Computed values

RPBE gives the (0001) surface of Rh3CuSn2 [P-3m1] a DFT (RPBE) adsorption energy for C* of 2.36 eV. r²SCAN predicts that Ho3Pt3In3H [P-6] has an atomic volume of 19 Å³/atom. r²SCAN+rVV10 gives a (111)-oriented Cs2PdBr4 surface [P4/mmm] a surface energy of 0.2 J/m2. Our DFT code (PBE) predicts that Al2AsSb on Ga3InAs4 at −1.2% strain, cation first (remark: positive if it keeps its carrier in the second material) has a valence band offset of -0.107 eV and a conduction-band discontinuity ΔEC of 0.421 eV. r²SCAN+rVV10 gives Rb2Yb5Si12 [Immm] a density ρ of 5.71 g cm⁻³, a ΔE vs. competing phases of 50 meV/atom, a cohesive energy (E_coh) of 4.16 eV per atom and a density of states at the Fermi level of 0.43 per eV per atom. VASP (PBE+U) predicts that Ag(100)|NiO|MgO at −0.3% strain has a Φ of 2.83 eV, an ordering energy E_order of 49.6 meV and a work of separation (WoS) of 0.448 J/m2. LDA gives CrOCl [Pmmn] (compare: mixture) a calculated Eg (LDA) of 0.40 eV. As measured, it has a band gap of 2.8 eV (bulk). r²SCAN+rVV10 gives BaYb3Si5 [Cmcm] an atomic volume of 22 Å³/atom. VASP (PBEsol) predicts that Nb-doped MoS2 (10^20.7 cm⁻³) grown at 800 °C with an anion share of 0.7 (remark: an upper limit) has a log₁₀ of the concentration of compensating charges in cm⁻³ of 12. r²SCAN+rVV10 gives CsAgBr2 [P-4m2] a formation energy per atom of -1.2 eV per atom. r²SCAN gives MoSe2: monolayer MoSe2 with 3 O and 1 H added, and 1 Se removed, structure adb2e0 a total energy change from the initial state of -0.17 eV. r²SCAN+rVV10 gives Li2BaI4 [I422] an atomic volume of 36 Å³/atom. r²SCAN gives K2NiP [Cmcm] a maximum local magnetic moment of 0.32 μ_B, a spontaneous magnetization of 0.05 T, a modulus of the electron spin polarization P(EF) of 77 % and an energy of the lowest non-ferromagnetic order relative to the ferromagnetic state of 1.1 meV per magnetic atom. LDA against the same mixture gives Y8N7 [Fm-3m] (compare: mixture) an E(compound) − E(competing-phase mixture) in DFT-LDA of 2 meV/atom. r²SCAN predicts that Co15Ni8B6 [Fm-3m] has a formation energy per atom of -0.1 eV per atom. r²SCAN+rVV10 gives ZrAsTe [Immm] a formation energy per atom of -1.0 eV per atom. PBE gives LaTiNb8 [P4/nmm] a formation energy per atom of 0.0 eV per atom. r²SCAN+rVV10 gives SrPd [Pm-3m] an elastic shear modulus of 21.4 GPa and an elastic modulus of 56.3 GPa. G0W0 from r²SCAN predicts that perovskite CsCaH3 [Pm-3m] (start: r²SCAN) has a minimum direct gap from r²SCAN-based G₀W₀ of 5.90 eV and an offset of the smallest direct gap above the band gap in G0W0 starting from r2SCAN of 0.00 eV. r²SCAN predicts that Y2ON [P4/mmm] has an atomic volume of 14 Å³/atom. PBEsol gives CoSi2 on Si, type B, 2/3 Al in plane 1, doped to 3 × 10²⁰ cm⁻³ a work of separation (WoS) of 3.14 J/m2 and a Fermi level depth in the slab's bands of 0.00 eV. PBE gives a (11-20)-oriented CsPtSb surface [P6_3/mmc] a surface energy of 0.2 J/m2. VASP (PBEsol) predicts that MoTe2, doped with 10^18.5 cm⁻³ Ta, grown at 650 °C with anion share 0.3 has a base-10 logarithm of the hole concentration per cm³ of 18.36, an acceptor level measured from the valence-band edge of 0.0616 eV, a base-10 logarithm of the equilibrium solubility in cm⁻³ of 21.00 and a supersaturation in energy terms of -0.772 eV. Our DFT code (r²SCAN) predicts that Ge:Ga ([Ga] = 10^20.47 cm⁻³) grown at 900 °C has a base-10 logarithm of the hole concentration per cm³ of 20.47.